Simulation summary

crystal & space group & method & remark & E$_f$ [eV per atom] & measured \\
\hline
cubic LiMoOsAl & F$\bar{4}$3m & GGA-PBEsol & - & -0.27 & - \\
rhombohedral HgZn$_3$S$_3$Te & R3m & SevenNet-l3i5 (machine-learned potential) & - & -0.52 & - \\
monoclinic VP$_2$ & C2/m & vdW-DF & doubtful: it includes the strain energy of another functional's geometry & -0.48 & - \\
Ni2B & P-62m & N12 & - & -0.38 & Ni2B (tetragonal, I4/mcm): formation enthalpy = -63.8 kJ/mol, or -0.22 eV/atom (298 K) \\
rhombohedral KLuTe$_2$ & R$\bar{3}$m & r2SCAN+D3(BJ) & doubtful: it includes the strain energy of another functional's geometry & -1.59 & - \\
Ba2CaAl2As4 & C2/m & r2SCAN meta-GGA & - & -1.17 & - \\
monoclinic NbVSe$_5$ & C2 & PET-OMat-S (machine-learned potential) & - & -0.46 & - \\
hexagonal WS & P$\bar{6}$m2 & r2SCAN meta-GGA & - & 0.17 & - \\
rhombohedral In$_2$Al$_2$P$_3$As & R3m & PET-OMat-S (machine-learned potential) & - & -0.38 & - \\
triclinic RbHgBiBrCl$_5$ & P1 & GGA-PBEsol & - & -1.13 & - \\
Co2RuSi2 & I4/mmm & optB88-vdW & doubtful: it includes the strain energy of another functional's geometry & -0.06 & - \\
tetragonal BaSrLa$_4$Zn$_2$O$_{10}$ & I422 & SevenNet-l3i5 (machine-learned potential) & - & -2.80 & - \\
orthorhombic TiWRuAl$_3$ & Amm2 & SevenNet-0 (machine-learned potential) & - & -0.50 & - \\
tetragonal TaSi & I4$_1$md & TM & - & -0.22 & - \\
orthorhombic MgIrZn & Amm2 & OFR2 & doubtful: it includes the strain energy of another functional's geometry & -0.32 & - \\
cubic Ca$_2$ZnGa & Fm$\bar{3}$m & SCAN & - & -0.38 & - \\
trigonal TaWV$_2$S$_8$ & P3m1 & r2SCAN+rVV10 & doubtful: it includes the strain energy of another functional's geometry & -1.10 & - \\
cubic NbTa$_2$ & Fd$\bar{3}$m & HSE06 hybrid DFT & - & 0.13 & - \\
cubic Rb$_2$CdF$_6$ & Fm$\bar{3}$m & rSCAN & doubtful: it includes the strain energy of another functional's geometry & -2.08 & - \\
ScZrBi & I4/mmm & GGA-PBEsol & - & -0.56 & - \\
Sr3Ga2O6 & I4/mmm & r2SCAN meta-GGA & - & -2.65 & - \\
Ca2ScTaO6 & P4/mmm & r2SCAN meta-GGA & - & -3.36 & - \\
hexagonal WRh$_3$ & P6$_3$/mmc & r2SCAN meta-GGA & - & -0.28 & - \\
monoclinic K$_2$AcSbS$_4$ & P2/m & GGA-PBEsol & - & -1.31 & - \\